First-principles data

1. Pd3Y4Sb8 [P-42m]: DFT (PBE) crystal density 7.34 g/cm^3, energy relative to competing phases 36 meV per atom, atomization energy per atom 4.09 eV per atom, electronic DOS g(EF) 0.44 per eV per atom